Calculated properties

Calculations on CaV2O6 (Fm-3m) with MS2 yield a theoretical lowest direct bandgap of 0.183 eV.
Calculations on Sc3Ti2N3O4 (Immm) with LDA (remark: doubtful: it includes the strain energy of another functional's geometry) yield a formation energy from the elements of -2.8 eV per atom.
Calculations on MgGeSi2O6 (R3) with mBJ yield a hole effective mass (harmonic mean over directions) of 2.277 mₑ.
Calculations on SrCa3Si8 (#21) (-1.2% uniaxial strain along [010]) with r²SCAN yield a mean density of states in a window of roughly ±0.4 eV centred on EF of 0.261 states/eV per atom, a strain energy of 1.349 meV/atom and a uniaxial tensile stress (negative in compression) of -1.754 GPa.